Calculated properties

When monoclinic Sr5Se2S2Te (Cm) is calculated with AM05 (remark: doubtful: it includes the strain energy of another functional's geometry), the energy relative to the composition-weighted average of Sr5Se4Te and Sr5S4Te in their I4/m forms is 4.029 meV atom⁻¹.